{"formula": "S on O's site near the interface of amorphous HfO2 on monolayer MoS2", "case": "1.2 Å into the amorphous HfO2 from interface 1, at a site bonded to 3 Hf", "xc": "TASK", "remark": "one site in one model; the glass itself may hold the carrier; includes a wider rearrangement of the stack; not converged with the cell's size; the same calculation in HSE06 missed its lab check", "Et − EV (+6/+5, ML MoS2) [eV]": 0.13, "Et − EV (+5/+4, ML MoS2) [eV]": 0.23}
{"formula": "interstitial O defect in the near-interface region of an amorphous SiO2/monolayer MoS2 stack", "case": "a-SiO2, 7.8 Å from interface 2, bonding 1 O + 1 Si (charge 0) / 2 Si (charge -2)", "xc": "r²SCAN+rVV10", "remark": "one site in one model; a metastable level in HSE06; the same calculation in HSE06 missed its lab check", "Et − EV (0/-1, ML MoS2) [eV]": 0.72, "Et − EV (-1/-2, ML MoS2) [eV]": 0.68}